CaMg5In6 (Immm); r2SCAN; shear modulus 20.1 GPa; Young's modulus 52.4 GPa; Poisson ratio 0.30; density 4.99 g/cm³; hydrostatic bulk modulus 44.5 GPa; universal anisotropy index 0.17
RbZnPS4 (P21/m); r²SCAN+rVV10; nearest neighbours (P–S) 2.05 Å; nearest neighbours (Zn–S) 2.29 Å; nearest neighbours (Rb–S) 3.40 Å
Sr2Rh4Sn3 (Cmce); r2SCAN; reflectance (450 nm) 49 %; reflectance (550 nm) 53 %; reflectance (633 nm) 57 %; reflectance (650 nm) 57 %
TiAg2Zn4 (Cmmm); r2SCAN; volume 15.5 Å³/atom